Cd3Hg2S3Te2 [I-4m2], -1.2% uniaxial strain along [001] by HSE06 -> calculated band-gap energy 0.8 eV
PtN2 [Pa-3], +1% uniaxial strain along [001] by HSE06 -> calculated band-gap energy 2.6 eV
Cu2TiSe2Te [Imm2], on the lattice of Cu2SnSe2Te by HSEsol -> calculated band-gap energy 1.1 eV
pyrite-type PbO2, +3% uniaxial strain along [111], other dimensions held by HSE06 -> calculated band-gap energy 0.0 eV; vs observed: unstrained PbO2 (β, P42/mnm): optical gap 1.7 eV
TaPt3Se8 [C2/m], +0.8% uniaxial strain along [001] by HSE06+D3(BJ) -> calculated band-gap energy 0.0 eV
M-Nb2O5 by vdW-DF3-opt2 -> calculated band-gap energy 1.6 eV; vs observed: Nb2O5 (U3O8 type): band gap 3.3 eV
K2HgSnS4 [C2] by rSCAN -> calculated band-gap energy 2.1 eV
CaZn5Se2Te4 [P3m1] by PBEsol0 -> calculated band-gap energy 2.2 eV
Mg5BeNiS8 [Immm] by optB86b-vdW -> calculated band-gap energy 0.3 eV
Ba2AsH [P4/nmm] by HSE06 -> calculated band-gap energy 1.3 eV
C4H12Br2CuN20 [P4nc] by r2SCAN+D3(BJ)-ATM -> calculated band-gap energy 1.2 eV
BaCdMnZn2As2O2 [I4mm], on the lattice of BaSrMnZn2As2O2 by HSE06 -> calculated band-gap energy 0.0 eV
Ca2CuF8 [C2/m] by LC-ωPBE -> calculated band-gap energy 6.6 eV
Ag2CdSnS4 [Ama2], on the lattice of Ag2ZnSnS4 by evGW0@r2SCAN -> calculated band-gap energy 1.0 eV
BaNiCu2 [R-3m] by LDA -> calculated band-gap energy 0.0 eV
Pt2NiCu9 [Cmmm], +1.5% biaxial strain in the (001) plane by HSE06 -> calculated band-gap energy 0.0 eV